First-principles data

According to Stillinger-Weber (force field), Cd3HgSTe3 [Pm] (at 1.5 GPa) has a lowest Γ-point phonon frequency excluding acoustic modes (imaginary reported as negative) of 45.36 cm^-1. According to r2SCAN+SOC, Mo3 Ta2 [Fmmm] has an electronic density of states near the Fermi level (within about 0.2 eV) of 0.558 states/eV per atom. According to r2SCAN+D3(BJ)-ATM, Cl5 Cs1 Ga1 K1 [Imm2] has a volume of 31.5 Å³ per atom. According to HSE06, CaMgAu2In2 [P-3m1] has a calculated Eg of 0.00 eV.